Calculated properties

According to r2SCAN-D4/SMD//B3LYP-D4, Si-C cleavage by OH⁻(aq) in Si(OH)3-CH2SiH3 (cluster model for SiC or SiCO) (1 further explicit water, etchant at 1 mol/L, associative path) (remark: this method missed its lab check; with so few waters the separated reactants lie too high, so the etchant seems too reactive) has a ΔG of the reactant complex vs. separated reactants (25 °C) of -29.0 kJ/mol, a G(TS1) − G(separated reactants) for Si–O bond formation with H transfer at 25 °C of 24.1 kJ/mol, a ΔG of the adduct intermediate with respect to the separate reactants at 25 °C of 2.6 kJ/mol, a free energy of the second transition state (Si–C bond breaking and hydrogen transfer) relative to the isolated reactants at 25 °C of 61.4 kJ/mol and a ΔG of the product complex vs. separated reactants (25 °C) of -105.8 kJ/mol.
According to ωB97M-V/C-PCM//B3LYP-D4, the aqueous cleavage of the Si-H bond of SiH-H on an edge of a ten-atom cage cut from silicon and capped with H, as on a (100) face (a cluster model of silicon) by OH⁻ (3 further explicit waters, etchant at 1 mol/L, associative path) (remark: this method missed its lab check) has a ΔG of the reactant complex vs. separated reactants (25 °C) of 38.1 kJ/mol, a ΔG_TS1 relative to the sum of the isolated reactants (Si–O bond making, T = 25 °C) of 46.5 kJ/mol, a ΔG of the first intermediate (adduct) vs. separated reactants at 25 °C of 13.0 kJ/mol, a ΔG‡(TS2) with respect to the separated reactants for Si–H bond scission at 25 °C of 67.5 kJ/mol, a G(INT2) − G(separated reactants) at 25 °C (bond broken, new group on the center) of 49.7 kJ/mol and a ΔG of the product complex vs. separated reactants (25 °C) of -62.1 kJ/mol.
According to LC-ωPBE-D3(BJ)/SMD//B3LYP-D4, Ge–N bond breaking by HF(aq) aided by H3O⁺(aq) at an oxidized germanium nitride surface (cluster model: Ge(OH)3-NH2) (3 additional explicit water molecules, 1 M preassociated etchant, associative pathway) (remark: this method missed its lab check) has a ΔG of the reactant complex vs. separated reactants (25 °C) of -12.4 kJ/mol, a ΔG of the adduct intermediate with respect to the separate reactants at 25 °C of -54.9 kJ/mol, a ΔG‡(TS2) with respect to the separated reactants for Ge–N bond scission at 25 °C of 3.4 kJ/mol and a ΔG of the product complex vs. separated reactants (25 °C) of -65.8 kJ/mol.
At the ωB97M-V/SMD//B3LYP-D4 level, the aqueous cleavage of the Si-N bond of Si(NH2)-NH at a corner of the cage Si4(NH)6, whose other corners bear H (a cluster model of silicon nitride) by H3PO4 (3 further explicit waters, etchant at 1 mol/L, direct path with no adduct) (remark: this method missed its lab check) shows a ΔG of the reactant complex vs. separated reactants (25 °C) of -8.1 kJ/mol, a free-energy barrier from the separated reactants for Si–O bond formation and Si–N bond cleavage at 25 °C of 8.9 kJ/mol and a ΔG of the product complex vs. separated reactants (25 °C) of -136.9 kJ/mol.
According to PBE0-D3(BJ)/SMD//B3LYP-D4, the aqueous cleavage of the Si-O bond of Si(OH)3-OGa(OH)2(H2O) (a cluster model of a silicate of Ga) by OH⁻ (3 further explicit waters, etchant at 1 mol/L, associative path) (remark: this method missed its lab check; includes the metal's uptake of water; the metal may hold too few waters; forms with a further bridge, which can be much lower, were left out) has a ΔG of the reactant complex vs. separated reactants (25 °C) of -70.2 kJ/mol, a Gibbs free energy of the first transition state (Si-O bond formation and 2 H transfers) relative to the separated reactants at 25 °C of 32.6 kJ/mol, a ΔG of the adduct intermediate with respect to the separate reactants at 25 °C of -14.9 kJ/mol, a ΔG‡(TS2) with respect to the separated reactants for Si–O bond scission at 25 °C of -7.9 kJ/mol and a ΔG of the product complex vs. separated reactants (25 °C) of -57.5 kJ/mol.
At the PBE0-D3(BJ)/SMD//B3LYP-D4 level, the reaction of NH2OH, via its O atom, with the SiO2 cluster model SiF3-OSi(OH)3 that breaks the Si–O bond in aqueous solution (microsolvated by 3 extra waters, 1 mol/L etchant, associative route) (remark: this method missed its lab check) shows a ΔG of the reactant complex vs. separated reactants (25 °C) of 7.9 kJ/mol, a G(TS1) − G(separated reactants) for Si–O bond formation with H transfer at 25 °C of 19.0 kJ/mol, a ΔG of the first intermediate (adduct) vs. separated reactants at 25 °C of -22.7 kJ/mol, a Gibbs free energy of TS2 (Si–O bond formation) relative to the separated reactants at 25 °C of 5.7 kJ/mol, a relative Gibbs energy of the adduct INT2 (25 °C, separated reactants as zero) of -11.4 kJ/mol and a Gibbs free energy at 25 °C of the 3rd activated complex (Si-O bond scission plus 2 hydrogen transfers) minus that of the isolated reactants of 25.3 kJ/mol.
At the PBE0-D3(BJ)/SMD//B3LYP-D4 level, Si–O bond cleavage in Si(OH)3-OSi(OH)3 (a cluster model of SiO2) by HF2⁻ in aqueous solution (microsolvated by 4 extra waters, 1 mol/L etchant, associative route) (remark: this method missed its lab check) shows a ΔG of the reactant complex vs. separated reactants (25 °C) of -16.1 kJ/mol, a ΔG_TS1 relative to the sum of the isolated reactants (Si–F bond making, T = 25 °C) of 32.9 kJ/mol, a ΔG of the adduct intermediate with respect to the separate reactants at 25 °C of 12.6 kJ/mol, a ΔG_TS2 (Si-O breaking + H transfer, T = 25 °C, relative to the free reactants) of 27.3 kJ/mol and a ΔG of the product complex vs. separated reactants (25 °C) of -16.0 kJ/mol.
At the ωB97M-V/SMD//B3LYP-D4 level, the Si-O bond-breaking step in wet etching of low-k OSG (modeled by the Si(CH3)3-OH cluster) by HF plus H3O⁺ in water (3 additional explicit water molecules, 1 M preassociated etchant, direct pathway without adduct formation) (remark: this method missed its lab check) shows a ΔG of the reactant complex vs. separated reactants (25 °C) of 20.8 kJ/mol, a free energy of activation for Si–F bond formation with Si–O bond cleavage and 3 hydrogen transfers at 25 °C, measured from the isolated reactants of 53.4 kJ/mol and a ΔG of the product complex vs. separated reactants (25 °C) of -11.5 kJ/mol.